Compound  Space group  Functional  Result
francium potassium hydride Fr₃KH₄  Cmmm, No. 65  r²SCAN+rVV10 shifted to the HSE06 gap  n(0) 1.77; high-frequency dielectric constant ε_∞ 3.12; 589 nm refractive index 1.85; zero-frequency electronic birefringence Δn(0) 0.006; Δn at 589 nm 0.008; direct absorption edge (α = 1 μm⁻¹) 2.84 eV
thallium lead protactinium sulfide Tl₃Pb₂PaS₆  C2/m, No. 12  r²SCAN+rVV10 shifted to the HSE06 gap  n(0) 2.82; high-frequency dielectric constant ε_∞ 7.96; 589 nm refractive index 3.08; zero-frequency electronic birefringence Δn(0) 0.044; Δn at 589 nm 0.066; direct absorption edge (α = 1 μm⁻¹) 2.78 eV
K2SrI2Br2  C2/m  r²SCAN+rVV10 shifted to the HSE06 gap  n(0) 1.78; high-frequency dielectric constant ε_∞ 3.17; 589 nm refractive index 1.82; zero-frequency electronic birefringence Δn(0) 0.033; Δn at 589 nm 0.038; constringence 29
B1 Ba2 Cl17 Zr6  I4/m, No. 87  r²SCAN+rVV10 shifted to the HSE06 gap  n(0) 2.33; high-frequency dielectric constant ε_∞ 5.45; 589 nm refractive index 2.29; zero-frequency electronic birefringence Δn(0) 0.052; Δn at 589 nm 0.085; direct absorption edge (α = 1 μm⁻¹) 1.78 eV
strontium bismuth telluride SrBi₂Te₄  R-3m, No. 166  r²SCAN+rVV10 shifted to the HSE06 gap  n(0) 3.75; high-frequency dielectric constant ε_∞ 14.1; 589 nm refractive index 4.98; zero-frequency electronic birefringence Δn(0) 0.247; Δn at 589 nm 0.673; direct absorption edge (α = 1 μm⁻¹) 1.38 eV
dittmarite-type NH₄NiPO₄·H₂O  -  r²SCAN+U+rVV10 shifted to the HSE06 gap  n(0) 1.63; high-frequency dielectric constant ε_∞ 2.65; 589 nm refractive index 1.64; zero-frequency electronic birefringence Δn(0) 0.030; Δn at 589 nm 0.031; constringence 66
Ba2HgSb2  Cmc21  r²SCAN+rVV10 shifted to the HSE06 gap  n(0) 3.58; high-frequency dielectric constant ε_∞ 12.8; 589 nm refractive index 4.33; zero-frequency electronic birefringence Δn(0) 0.265; Δn at 589 nm 0.319; direct absorption edge (α = 1 μm⁻¹) 0.67 eV
Rb₂K₂ZnBi₂ intermetallic  R-3m, No. 166  r²SCAN shifted to the HSE06 gap with spin–orbit coupling  n(0) 2.55; high-frequency dielectric constant ε_∞ 6.52; 589 nm refractive index 3.05; zero-frequency electronic birefringence Δn(0) 0.676; Δn at 589 nm 0.911; direct absorption edge (α = 1 μm⁻¹) 1.27 eV
strontium beryllium oxide SrBe₃O₄  P-62c, No. 190  r²SCAN shifted to the HSE06 gap  n(0) 1.69; high-frequency dielectric constant ε_∞ 2.87; 589 nm refractive index 1.71; zero-frequency electronic birefringence Δn(0) 0.020; Δn at 589 nm 0.020; constringence 62
C₁₃H₁₂AlCl₃N₂  P-1, No. 2  r²SCAN+rVV10 shifted to the HSE06 gap  n(0) 1.76; high-frequency dielectric constant ε_∞ 3.08; 589 nm refractive index 1.80; zero-frequency electronic birefringence Δn(0) 0.237; Δn at 589 nm 0.279; constringence 21
Rb2PbHgCl6  R-3  r²SCAN+rVV10 shifted to the HSE06 gap  n(0) 1.91; high-frequency dielectric constant ε_∞ 3.65; 589 nm refractive index 2.00; zero-frequency electronic birefringence Δn(0) 0.044; Δn at 589 nm 0.053; constringence 11
TlCoAsCl6  P312  r²SCAN+U+rVV10 shifted to the HSE06 gap  n(0) 2.03; high-frequency dielectric constant ε_∞ 4.12; 589 nm refractive index 2.11; zero-frequency electronic birefringence Δn(0) 0.004; Δn at 589 nm 0.007; constringence 17